Task: estimate the r2SCAN result for HfFe3Ge2 (P63/mmc).
Answer: C<sub>11</sub> 224 GPa, C<sub>12</sub> 160 GPa, C<sub>13</sub> 69.7 GPa, C<sub>33</sub> 215 GPa and C<sub>44</sub> 76.1 GPa